DFT results

crystal & symmetry & case & method & remark & result \\
\hline
InGa2SbAs2 & P3m1 & Fe substituting for Ga (next to 1 As and 3 Sb), 1 in 8 & DFT (LDA) & - & density of electronic states g(E) within roughly 0.4 eV on either side of the Fermi level 0.260 states/eV per atom; spin polarization around the Fermi energy -18.57 %; highest spin moment of any atom 1.683 μB \\
ReMo$_3$S$_8$ & - & two-dimensional structure & DFT-PBE & - & density of electronic states g(E) within roughly 0.4 eV on either side of the Fermi level 0.298 states/eV per atom \\
Cu2Co2AsSb & P4mm & - & DFT-PBE & - & density of electronic states g(E) within roughly 0.4 eV on either side of the Fermi level 0.702 states/eV per atom; spin polarization around the Fermi energy 7.06 %; highest spin moment of any atom 0.241 μB \\
NbO$_6$Sr$_2$Ti & P4/mmm & - & DFT-PBE & - & density of electronic states g(E) within roughly 0.4 eV on either side of the Fermi level 0.204 states/eV per atom \\
CN$_2$Nb$_3$ & P$\bar{6}$m2 & Nb-site Ta ($\mathrm{Ta_{Nb}}$) (next to 6 N), 1 in every 12 substituted & WC & - & density of electronic states g(E) within roughly 0.4 eV on either side of the Fermi level 0.388 states/eV per atom \\
N$_3$Nb$_2$Ta$_4$ & C2/m & - & r2SCAN+rVV10 & - & density of electronic states g(E) within roughly 0.4 eV on either side of the Fermi level 0.367 states/eV per atom \\
NbS$_2$Se$_2$Sn & P3m1 & neutral S-on-Sn antisite defect ($\mathrm{S_{Sn}}$), 24-atom supercell & DFT (LDA) & - & density of electronic states g(E) within roughly 0.4 eV on either side of the Fermi level 0.350 states/eV per atom \\
BiC$_2$V & P3m1 & - & PBE+rVV10L & - & density of electronic states g(E) within roughly 0.4 eV on either side of the Fermi level 0.479 states/eV per atom \\
Ag2CuSn & Pmm2 & - & DFT (LDA) & - & density of electronic states g(E) within roughly 0.4 eV on either side of the Fermi level 0.268 states/eV per atom \\
Al$_9$NbTaTi & Fmm2 & Al-site In ($\mathrm{In_{Al}}$) (next to 8 Al, 2 Ta and 2 Ti), dopant: In, 11.1% & DFT-PBE & - & density of electronic states g(E) within roughly 0.4 eV on either side of the Fermi level 0.279 states/eV per atom \\
S$_2$Se$_2$TaW & P$\bar{6}$m2 & neutral Li interstitial ($\mathrm{Li_{i}}$), 24-atom supercell & DFT-PBE & - & density of electronic states g(E) within roughly 0.4 eV on either side of the Fermi level 0.333 states/eV per atom \\
Cd$_2$SeTe & P4/mmm & - & DFT-PBEsol & doubtful & density of electronic states g(E) within roughly 0.4 eV on either side of the Fermi level 0.279 states/eV per atom \\
Pt$_4$SSe$_6$Te & P3m1 & Se-site Cl ($\mathrm{Cl_{Se}}$) (site 3 of 6), 1 in every 24 substituted & PBE+D3(BJ) & - & density of electronic states g(E) within roughly 0.4 eV on either side of the Fermi level 0.304 states/eV per atom \\
Al$_2$Rh & Fm$\bar{3}$m & Al-site Si ($\mathrm{Si_{Al}}$), 1 in every 16 substituted & revTPSS & - & density of electronic states g(E) within roughly 0.4 eV on either side of the Fermi level 0.422 states/eV per atom \\
GePd$_2$Pt$_2$Si & Pmmm & - & DFT-PBEsol & - & density of electronic states g(E) within roughly 0.4 eV on either side of the Fermi level 0.317 states/eV per atom \\
NbSe$_3$TeW & P3m1 & Nb-site Ta ($\mathrm{Ta_{Nb}}$), 1 in every 4 substituted & DFT-r2SCAN & - & density of electronic states g(E) within roughly 0.4 eV on either side of the Fermi level 0.421 states/eV per atom \\